Simulation summary

Cd3ZnSTe3 (R3m), +3% biaxial strain in the (11-20) plane by PBEsol (remark: without LO-TO splitting) -> top optical phonon 252 cm⁻¹
ZnTiZr4 (#123) by LDA (remark: without LO-TO splitting) -> top optical phonon 231 cm⁻¹